crystal	theory	remark	standard deviation over sites of the lowest single-hop barrier (charge 0, the vacancy moves) [eV]
O vacancy in low-density a-InGaZnO4 (density 5.24 g/cm³)	HISS	a learned potential made the glass; not checked against measurements; in r2SCAN it would probably ionise first at most sites; a larger cell would probably lower r2SCAN's barrier at most sites	0.73